formula	symmetry	case	method	remark	result
alpha-aluminum(III) oxide	R-3c	C_O-Ge_Al, charge 0, spin 1/2, about C1 symmetry, nucleus: Ge with 1 C at 1.83 Å and 5 O at 1.88 to 2.09 Å, part of the defect, 1.83 Å from the atom with the most spin	PBEsol on HSE06 geometries	the isotropic part lacks core polarization	isotropic hyperfine coupling A_iso of the ⁷³Ge nucleus 27.1 MHz; ⁷³Ge dipolar hyperfine constant T (A∥ = a_iso + 2T) -0.98 MHz
luzonite Ga3AlAs4	P-43m	point defect Be_Al, atomically ordered alloy	r2SCAN meta-GGA	-	beryllium Bader net charge at a total defect charge of -1 1.57 e
PbTiO3 crystallized in a perovskite lattice	-	(110) film at -2% biaxial strain, space group Pm, pseudocubic axes a ≤ b, single domain at 0 K and fixed strain	DFT-LDA	the same calculation in r2SCAN+rVV10 missed its lab check; the cell is polar, so this may be a frozen ferroelectric's response; one mode may be slightly unstable; r2SCAN+rVV10 missed a lab check of how strain shifts anatase's soft mode	induced out-of-plane polarisation at a field of 1 MV/cm, in the softer sense 4.13 μC/cm2; stored energy density U (E = 1 MV/cm, out of plane, softer polarity) 2.14 J/cm³
wurtzite AlN with Zn on 16.7% of the cation sites and Hf on 16.7% of the cation sites	-	(0001) film at 0% biaxial strain, one quasi-random Al32Zn8Hf8N48 cell, lowest unconstrained path found for polarization reversal in 48 formula units	DFT (PBEsol)	not checked against measurements	switching barrier E_b 72.2 meV per formula unit
SiHCl3* dissociation to SiHCl2* + Cl* over Si-precovered, Si-terminated tetragonal MoSi2(112) (16.9 adatoms/nm²)	-	slab area 1.24 × 10⁻¹⁴ cm² per cell	rev-vdW-DF2	the layer has a lower arrangement that the search missed; the surface itself rearranges; counts from the reactant's rearranged layer; the top may be too high, as its layer is in a higher form than the reactant's	Cl-Si bond length in the transition state (breaking bond) 2.21 angstrom; magnitude of the imaginary vibrational wavenumber at the saddle point, slab kept rigid 90 cm^-1; net Bader charge of the adsorbate at the transition state -0.23 e; ZPE correction to the forward barrier -0.03 eV
F GB diffusion in fcc Ir (along the Σ3(112)[1-10] STGB)	-	-	RPBE	the same calculation in r2SCAN missed its lab check	segregation energy referenced to the solute's lowest-energy site in bulk Ir (negative values favor segregation) -1.31 eV
Ru_2 on H-terminated Ge(100)-(2×1), one H per dimer atom	-	best structure found, including reacted configurations	HSE06+D3(BJ)//r2SCAN+rVV10	the same calculation in r2SCAN+rVV10 missed its lab check; an atom lies within the surface; it reacts with the surface, and a lower structure may well be missing	−E_form per atom of the adsorbed cluster, relative to isolated adatoms (positive = stable) 0.25 eV
surface reaction SiCl3N(CH3)2_ads → SiCl2N(CH3)2_ads + Cl_ads on Ti5Si3(0001), Si/Ti termination	-	-	harmonic transition-state theory on optB88-vdW//rev-vdW-DF2	the same calculation in rev-vdW-DF2 missed its lab check on barriers; the program warned about an electronic state; the saddle is mainly another motion than the bond's breaking	log10 k_fwd (s⁻¹) at 200 °C 12.6; log10 k_fwd (s⁻¹) at 300 °C 12.8; log10 k_fwd (s⁻¹) at 400 °C 12.9; 300 °C reverse rate constant per site at unit coverages, log10(k/s⁻¹) -20.7; log10 of the reactive uptake coefficient per gas-surface collision at T = 300 °C 0.0